Simulation summary

DFT (r2SCAN) run on DyRu2BP in Cmcm, No. 63 finished: V/N = 15.0 Å³ per atom